Calculated properties

C₂₆H₃₄N₄ (space group P1̄, No. 2), at a pressure of 1 GPa
functional: rVV10
remark: doubtful: the cell isn't fully relaxed
effective mass of electrons: 1.97 m₀

zinc telluride (space group P3̄m1, No. 164)
functional: DFT (LDA)
effective mass of electrons: 0.12 m₀
experimental value: ZnTe (F-43m): electron mass = 0.12 m_e (weighted average over directions)

Cs2InBiI6 (space group R3), +2.25% shear strain between [1-100] and [0001]
functional: DFT-HSE06
remark: doubtful: the cells may differ in a second way, such as a distortion that only some of them made, so their differences needn't come from the stated change
effective mass of electrons: 0.12 m₀

sulfur (space group P2₁/c, No. 14), uniaxial strain ∥ [001]: -3.6%
functional: rev-vdW-DF2
effective mass of electrons: 0.76 m₀